Formula & Space group & System & Method & Result \\
\hline
HfSnSeS$_{3}$ & - & 2D form, -0.8% in-plane uniaxial strain perpendicular to the shortest lattice vector & PBE & strain energy per atom 0.529 meV/atom; uniaxial stress (tension positive) -0.454 N/m \\
hafnium germanate & Cmmm, orthorhombic & +1.5% strain applied along the [010] axis & PBE & strain energy per atom 3.249 meV/atom; tension-positive uniaxial stress 6.445 GPa \\
ordered Mg$_{0.5}$Zn$_{0.5}$O & P3m1, trigonal & ε$_{biax}$ = +2% in the (10-10) plane, all other strains zero & PET-OMAD-S+D3(BJ) (machine-learned potential) & strain energy per atom 7.955 meV/atom; mean biaxial stress (tension positive) 5.322 GPa \\
H$_{2}$SeO$_{4}$ & P2$_{1}$2$_{1}$2$_{1}$, orthorhombic & +0.5% strain applied along the [010] axis & rev-vdW-DF2 & strain energy per atom -0.019 meV/atom; tension-positive uniaxial stress 0.172 GPa \\